Formula; System; Functional; Remark; Result
a free-standing (100) film of 6 cation layers cut from antipolar orthorhombic (Pbca) Hf0.5Zr0.5O2; indexed on a 10.0 × 5.2 × 5.1 Å cell, Hf and Zr in alternate planes, at -3% biaxial strain, bare; HSE06 on r2SCAN+rVV10 geometries; "not checked against measurements; it may have no barrier to the lower form; only metastable; the k-mesh can miss a band edge"; "ionisation potential averaged over the two faces 8.38 eV; E_vac − E_CBM averaged over both faces 3.20 eV; calculated energy band gap (counting any surface states) 5.18 eV"
unsupported (100) nanosheet comprising 8 cationic layers of t-ZrO₂ (P42/nmc); 3.6 × 3.6 × 5.2 Å cell setting, surface peroxide formed by adding 1 O per face per 37 Å² cell; HSE06 on r2SCAN+rVV10 geometries; "not checked against measurements; it may have no barrier to the lower form; only metastable; the k-mesh can miss a band edge"; "ionisation potential averaged over the two faces 7.05 eV; E_vac − E_CBM averaged over both faces 2.22 eV; calculated energy band gap (counting any surface states) 4.84 eV"
self-supporting (101)-cut sheet of tetragonal anatase (I41/amd) TiO₂ made up of 4 layers of cations; 2×1 cell, with 1 × (O replaced by 2 F) on each face per 39 Å² cell; one-shot HSE06 on r2SCAN+rVV10 orbitals and geometries; "not checked against measurements; the k-mesh can miss a band edge"; ionisation potential averaged over the two faces 9.52 eV
a free-standing (011) film of 8 cation layers cut from monoclinic (P21/c) HfO2; with 4 H2O taken up on each face per 37 Å² cell; one-shot HSE06 on r2SCAN+rVV10 orbitals and geometries; "this method missed its lab check; some molecules are loosely bound and turn easily; sensitive to the arrangement of H; the k-mesh can miss a band edge"; depth of the bulk valence band maximum below the average of the two surface vacuum levels 5.96 eV
unsupported (101) nanosheet comprising 6 cationic layers of t-HfO₂ (P42/nmc); bare slab, Dy-doped in the central layers, 2 Hf replaced and 1 O removed per 45 Å² cell, indexed to a 3.6 × 3.6 × 5.2 Å cell; one-shot HSE06 on r2SCAN+rVV10 orbitals and geometries; "not checked against measurements; the doped film is only metastable; the k-mesh can miss a band edge; 4f levels left out"; "ionisation energy I measured to the upper of the slab's two vacuum levels 7.90 eV; E_vac − E_VBM at the surface with the lower E_vac 7.50 eV; electron affinity (EA) at the higher-vacuum-level face 2.35 eV; electron affinity (EA) on the lower-vacuum-level side 1.95 eV; calculated energy band gap (counting any surface states) 5.55 eV"
free-standing (1̄11) slab of monoclinic (P21/c) HfO₂ with 6 cation layers; Hf-site Sm doping at mid-thickness, 2 Sm and 1 vacant O site per 44 Å² of film, uncapped; one-shot HSE06 on r2SCAN+rVV10 orbitals and geometries; "not checked against measurements; the k-mesh can miss a band edge; 4f levels left out"; "ionisation energy I measured to the upper of the slab's two vacuum levels 7.62 eV; E_vac − E_VBM at the surface with the lower E_vac 6.98 eV; electron affinity (EA) at the higher-vacuum-level face 3.00 eV; electron affinity (EA) on the lower-vacuum-level side 2.36 eV; calculated energy band gap (counting any surface states) 4.62 eV"
free-standing (110) film of 7 cation layers cut from zinc blende (F-43m) GaN; pristine surface, indexed using lattice parameters 4.5, 4.5 and 4.5 Å; HSE06 on r2SCAN+rVV10 geometries; "not checked against measurements; the k-mesh can miss a band edge"; "ionisation potential averaged over the two faces 6.46 eV; E_vac − E_CBM averaged over both faces 3.66 eV; calculated energy band gap (counting any surface states) 2.80 eV"